| Formula | Symmetry | System | Theory | Remark | E_vac − E_VBM [eV] |
|---|---|---|---|---|---|
| diamond cubic silicon | - | (001) surface plane, film thickness: 9.6 Å, termination: H | r2SCAN meta-GGA | - | 5.3 |
| HgZnSSe | R3m | (11-20) surface, 4.1 Å film | DFT (PBE) | - | 5.8 |
| hexagonal MgZnSe2 | P6_3mc | (10-10) surface plane, d_slab = 10.6 Å | vdW-DF-cx | - | 6.2 |
| orthorhombic GaAl2P3 | Imm2 | (010) surface plane, d_slab = 17.4 Å | r2SCAN meta-GGA | - | 5.8 |
| orthorhombic Ga2NAs | Pmn2_1 | (100) surface plane, d_slab = 7.1 Å | r2SCAN meta-GGA | - | 5.5 |
| rhombohedral Hf2PtNiGe2 | R3m | (11-20) surface plane, d_slab = 8.4 Å | DFT (PBE) | - | 4.1 |
| trigonal Ga2SeS | P3m1 | isolated sheet, 1-layer slab | revPBE+D3 | doubtful | 6.0 |
| SnSi2Ge3 | Cm | (010) surface, 4.0 Å film, hydrogen-capped | DFT (PBEsol) | - | 4.9 |
| orthorhombic Sn2SSe | Amm2 | isolated sheet, N = 2 layers | rev-vdW-DF2 | doubtful | 4.5 |
| monoclinic Pb6SeS5 | C2/m | (010) surface plane, d_slab = 12.8 Å | r2SCAN meta-GGA | - | 4.8 |
| rhombohedral MgScAlO4 | R3m | (11-20) surface plane, d_slab = 4.9 Å | DFT (PBEsol) | - | 5.5 |
| rhombohedral InGaNAs | R3m | (11-20) surface plane, d_slab = 7.4 Å | PBE+D3(BJ) | - | 4.6 |